Calculated properties

Crystal	Symmetry	System	Method	Result
orthorhombic Pt2RuTa3	Pmma	Ru-99 Mossbauer data	DFT-r2SCAN	ruthenium isomer shift referenced to metallic ruthenium -0.01 mm/s; quadrupolar coupling constant at the Ru nucleus -0.47 mm/s; EFG tensor eigenvalue Vzz for Ru -6.03 ×10²¹ V/m²; Ru quadrupolar asymmetry parameter ηQ 0.12
orthorhombic Al3GaCa2	Pmm2	-	DFT-r2SCAN	C44 56.9 GPa; C55 43.4 GPa; C66 43.7 GPa
orthorhombic W3V4Ta	Pmmm	-	DFT-r2SCAN	plasma energy 6.54 eV; RMS Fermi velocity 4.85 ×10⁵ m/s; figure of merit ρ0λ 6.17 ×10⁻¹⁶ Ω m²; ωp,min 5.60 eV; maximum plasma frequency 7.41 eV; figure of merit ρλ along the optimal transport axis 4.71 ×10⁻¹⁶ Ω m²
hexagonal RuO3 (ruthenium trioxide)	P6322	-	DFT-r2SCAN	interband imaginary permittivity ε″ at 0.5 eV 85; interband imaginary permittivity ε″ at 0.75 eV 59; interband imaginary permittivity ε″ at 1 eV 45; interband imaginary permittivity ε″ at 1.25 eV 24; interband imaginary permittivity ε″ at 1.5 eV 22; interband imaginary permittivity ε″ at 2 eV 12